First-principles data

When MgZnO2 in P3m1 (bands: hse06, direction: fastest, kelvin: 300, field: 300, length: 50) is calculated with ensemble Monte Carlo (on r²SCAN's valleys corrected by HSE06), the electron drift velocity v_d at E = 300 kV/cm is 1.82 10⁷ cm/s, the electron ⟨E⟩ at 300 kV/cm is 0.114 eV, the average electron velocity over the first 50 nm at 300 kV/cm is 1.75 10⁷ cm/s and the MC-simulated electron mobility μ_n along the applied field is 300 cm²/Vs.